- amorphous InGaZnO4 quenched at 270 K/ps, O atom (neighbours Zn at 1.91 Å (which has 4 O), In at 2.11 Å (5 O), In at 2.15 Å (3 O); 3.48 Å from the defect) at an O vacancy with one H 4.0 Å away (charge -1; as H on metal; the missing O was bonded to 2 In and 1 Ga; the metals nearest to the vacant site are Zn at 1.7 Å, In at 2.0 Å, In at 2.5 Å, Zn at 3.0 Å and Ga at 3.5 Å): DFT-r2SCAN (remark: not checked against measurements; a learned potential made the glass; it may ionize in a larger cell; metals trap two of the electrons, and in HSE06 such forms are almost never as stable as charge +1; without the cell's charged background, about 0.2 eV higher per unit of positive charge; with the core hole its sign may differ) O 1s XPS binding energy shift (initial-state approximation) referenced to the mean of all O sites in the defect-free film -0.95 eV, initial-state ΔBE(O 1s) vs. the same atom without the defect -1.38 eV
- Ga-Zn-O in the amorphous phase (Ga:Zn at. ratio 1:5), O atom (bonded to 1 Ga and 2 Zn; to 2 Ga and 2 Zn without the defect; 2.26 Å from the defect) at an O vacancy holding one H (charge +1; as H on metal; the missing O was bonded to 1 Ga and 3 Zn; nearest metals Zn at 1.9 Å, Ga at 2.0 Å, Zn at 2.0 Å, Zn at 2.4 Å and Zn at 3.1 Å): DFT-r2SCAN (remark: not checked against measurements; a learned potential made the glass; without the cell's charged background, about 0.2 eV higher per unit of positive charge; with the core hole its sign may differ) O 1s XPS binding energy shift (initial-state approximation) referenced to the mean of all O sites in the defect-free film -0.26 eV, initial-state ΔBE(O 1s) vs. the same atom without the defect -0.54 eV
- amorphous In-Ga-Zn oxide (In:Ga:Zn = 2:3:1), O atom (bonded to 1 In and 2 Ga; 3.70 Å from the defect) at interstitial H (charge -1; as a hydroxyl; nearest metals Ga at 2.3 Å, Ga at 2.4 Å, In at 2.7 Å, In at 2.8 Å and In at 3.0 Å): DFT-r2SCAN (remark: not checked against measurements; a learned potential made the glass; metals trap two of the electrons, and in HSE06 such forms are almost never as stable as charge +1; includes a lasting rearrangement of the glass; without the cell's charged background, about 0.2 eV higher per unit of positive charge; with the core hole its sign may differ) O 1s XPS binding energy shift (initial-state approximation) referenced to the mean of all O sites in the defect-free film -0.26 eV, initial-state ΔBE(O 1s) vs. the same atom without the defect -0.03 eV
- amorphous indium gallium zinc oxide with an atomic ratio of In:Ga:Zn = 2:1:3, O atom (bonded to 3 In and 1 Ga; 3.55 Å from the defect) at interstitial H (charge +1; as a hydroxyl; nearest metals In at 2.5 Å, Zn at 2.6 Å, In at 2.6 Å, Zn at 2.7 Å and Zn at 2.8 Å): DFT-r2SCAN (remark: not checked against measurements; a learned potential made the glass; without the cell's charged background, about 0.2 eV higher per unit of positive charge; with the core hole its sign may differ) O 1s XPS binding energy shift (initial-state approximation) referenced to the mean of all O sites in the defect-free film -0.14 eV, initial-state ΔBE(O 1s) vs. the same atom without the defect 0.07 eV
- amorphous In-Ga-Zn oxide (In:Ga:Zn = 1:3:2), O atom (bonded to 1 In, 1 Ga and 2 Zn; 3.12 Å from the defect) at an O vacancy (charge 0; the missing O was bonded to 1 In and 2 Ga; nearest metals Ga at 1.6 Å, Ga at 1.8 Å, In at 2.5 Å, Ga at 3.0 Å and Zn at 3.2 Å): DFT-r2SCAN (remark: not checked against measurements; a learned potential made the glass; with the core hole its sign may differ) O 1s XPS binding energy shift (initial-state approximation) referenced to the mean of all O sites in the defect-free film -0.24 eV, initial-state ΔBE(O 1s) vs. the same atom without the defect -0.18 eV
- In-Ga-O in the amorphous phase (In:Ga at. ratio 1:2), O atom (bonded to 4 In; 3.70 Å from the defect) at an O vacancy (charge 0; the missing O was bonded to 2 In and 1 Ga; nearest metals Ga at 1.5 Å, In at 1.8 Å, In at 2.3 Å, Ga at 3.4 Å and Ga at 3.4 Å): DFT-r2SCAN (remark: not checked against measurements; a learned potential made the glass; with the core hole its sign may differ) O 1s XPS binding energy shift (initial-state approximation) referenced to the mean of all O sites in the defect-free film 0.11 eV, initial-state ΔBE(O 1s) vs. the same atom without the defect -0.25 eV
- amorphous indium gallium zinc oxide with an atomic ratio of In:Ga:Zn = 10:1:1, O atom (bonded to 4 In; 3.37 Å from the defect) at an O vacancy (charge 0; the missing O was bonded to 4 In; nearest metals In at 1.4 Å, In at 2.1 Å, In at 2.2 Å, In at 2.5 Å and In at 3.8 Å): DFT-r2SCAN (remark: not checked against measurements; a learned potential made the glass; it may ionize in a larger cell; with the core hole its sign may differ) O 1s XPS binding energy shift (initial-state approximation) referenced to the mean of all O sites in the defect-free film 0.57 eV, initial-state ΔBE(O 1s) vs. the same atom without the defect 0.07 eV
- Ga-Zn-O in the amorphous phase (Ga:Zn at. ratio 1:2), O atom (bonded to 1 Ga and 3 Zn; to 1 Ga and 2 Zn without the defect; 3.47 Å from the defect) at interstitial H (charge -1; as a hydroxyl; nearest metals Ga at 2.4 Å, Ga at 2.5 Å, Zn at 2.8 Å, Ga at 2.8 Å and Zn at 3.3 Å): DFT-r2SCAN (remark: not checked against measurements; a learned potential made the glass; it may ionize in a larger cell; metals trap two of the electrons, and in HSE06 such forms are almost never as stable as charge +1; includes a lasting rearrangement of the glass; without the cell's charged background, about 0.2 eV higher per unit of positive charge; with the core hole its sign may differ) O 1s XPS binding energy shift (initial-state approximation) referenced to the mean of all O sites in the defect-free film 0.56 eV, initial-state ΔBE(O 1s) vs. the same atom without the defect 0.76 eV